Computed values

| crystal | space group | functional | result |
|---|---|---|---|
| Ni2FeGa | P4/mmm | r2SCAN | μ_Ni 0.61 μ_B; μ_Fe 2.96 μ_B; μ_Ga -0.05 μ_B |
| orthorhombic Fr3Li2F5 | Fmm2, orthorhombic | r2SCAN shifted to the HSE06 gap | refractive index extrapolated to infinite wavelength 1.56; electronic contribution to the dielectric constant 2.45; 589 nm refractive index 1.58; Δn (long-wavelength limit) 0.002; birefringence Δn at 589 nm 0.002; constringence 74 |
| orthorhombic LaSc3Ga4 | Pmma, orthorhombic | r2SCAN | ρλ along the worst axis 26.0 ×10⁻¹⁶ Ω m² |
| monoclinic La3Co2Ge4 | C2/m, monoclinic | r2SCAN | magnetic moment per atom 0.00 μB per atom |